DFT results

When B on Al's site next to Ca on Al's site in wurtzite AlN [P63mc] (charge +1, spin 1, about C1 symmetry, nucleus: Ca with 5 N at 2.18 to 2.92 Å, part of the defect, 2.92 Å from the atom with the most spin) is calculated with HSE06 (remark: the isotropic part lacks core polarization), the principal ⁴³Ca hyperfine value (smallest in size) is -5.32 MHz, the principal ⁴³Ca hyperfine value (middle in size) is -5.69 MHz and the principal ⁴³Ca hyperfine value (largest in size) is -15.6 MHz.